First-principles data

When a tantalum substitutional on molybdenum (Ta(Mo)) (site 4 of 4) in Mo2 S3 Se1 in Cm, No. 8 (25% Ta doping) is calculated with PBE+D3(BJ), the a-axis lattice constant is 24.94 Å, the unit cell dimension b is 3.220 Å, the c is 5.582 Å, the doped-site bond distance d_avg, averaged over the 6 nearest neighbours is 2.477 Å and the volumetric strain based on volume per atom is 1.747 %.